DFT results

We ran r²SCAN+rVV10 on the reaction O-[C4H12NSi]* + HfCp2Cl2 → O-Hf(C5H5)2Cl* + [C4H12NSi]Cl (HfCp2Cl2 = dichlorobis(cyclopentadienyl)hafnium) at a full inhibitor layer of bis(dimethylamino)dimethylsilane (bound by SiMe2(NMe2)2 + H* → SiC4H12N* + C2H7N; 2.1 per nm²) on amorphous SiO2 film surface with an areal OH density of 4.1/nm² (1.45 nm² cell) (remark: not checked against measurements; one patch of a glass that a learned potential made; the slab has a lower form) and found that its reaction energy (from the separated reactants to the adsorbed products) is 1.04 eV and its reaction energy (from the separated reactants to the separated products) is 0.41 eV.

We ran rev-vdW-DF2 on *Ru(C2H5) + *O → *Ru(CH3CH) + *OH on Ru(10-11) (remark: this method puts whole depositions too far uphill) and found that its reaction energy (each species adsorbed separately) is 0.42 eV.

We ran optB88-vdW//rev-vdW-DF2 on the reaction Mo(CH3)* → Mo* + CH3* on Mo(110) (remark: this method puts whole depositions too far uphill) and found that its reaction energy (each species adsorbed separately) is -0.43 eV.

When the reaction Hf(NO3)4 → HfN4O12* (with its ring open) at a full inhibitor layer of acetic acid (bound by AcOH → C2H3O2* + ½ H2; 7.4 per nm²) on bare W(110) surface (1.48 nm² cell) is calculated with optB88-vdW//r²SCAN+rVV10 (remark: not checked against measurements; its electronic state is in doubt; other bonds change too; the inhibitors move aside, over an unknown barrier), the reaction energy (from the separated reactants to the adsorbed products) is -2.51 eV.

We ran HSE06-D3(BJ)//r²SCAN+rVV10 on the reaction N-H* + MoO2Cl2 → N-MoO2Cl* + HCl at a full inhibitor layer of benzotriazole (bound by benzotriazole + NH2* → C6H4N3* + NH3; 3.4 per nm²) on amorphous Si3N4 with surface densities of 4.3 NH2 and 4.3 NH per nm² (1.16 nm² cell) (remark: not checked against measurements; its edge-sharing tetrahedra may be unusually reactive; one patch of a glass that a learned potential made; other bonds change too; the slab has a lower form) and found that its reaction energy (from the separated reactants to the separated products) is 0.24 eV.

When CH3N(CH)CH3* dissociation into N(CH3)2* and CH* on the Al/Ni-terminated NiAl(110) surface is calculated with r²SCAN+rVV10//rev-vdW-DF2 (remark: not checked against measurements), the reaction energy (each species adsorbed separately) is -0.02 eV.

We ran rev-vdW-DF2//r²SCAN+rVV10 on the reaction Ru(tmm)(CO)3 → Ru(tmm)(CO)2* + CO* (Ru(tmm)(CO)3 = tricarbonyl(trimethylenemethane)ruthenium) at a full inhibitor layer of butylphosphonic acid (bound by BuPO3H2 → PC4H10O3* + H*; 3.8 per nm²), less one molecule per cell, on bare C54-TiSi2(001) (1.57 nm² cell) (remark: not checked against measurements; a surface atom is drawn up, over an unknown barrier; the slab has a lower form) and found that its reaction energy (from the separated reactants to the adsorbed products) is 0.36 eV.

When the decomposition of surface-bound PFO to surface-bound PF and oxygen adatom on Ir(111) is calculated with r²SCAN+rVV10//rev-vdW-DF2 (remark: not checked against measurements), the reaction energy (each species adsorbed separately) is 0.33 eV.